Task: estimate the rVV10 result for neptunyl fluoride [R-3m] (under uniaxial strain of +2% in the [11-20] direction).
Answer: lattice parameter c 14.82 angstrom, calculated density 6.573 g/cc, average nearest-neighbour interatomic distance 2.033 angstrom, shortest O nearest-neighbour distance 1.773 angstrom, distance from O to its farthest first-shell neighbor 1.773 angstrom and average transverse strain -0.626 %
Experiment gives unstrained NpO2F2 (R-3m) a density of 6.41 g/cm³ (calculated from X-ray cell, X-ray diffraction). Experiment gives unstrained NpO2F2 (hexagonal, R-3m) a = 4.17, c = 15.77 Å.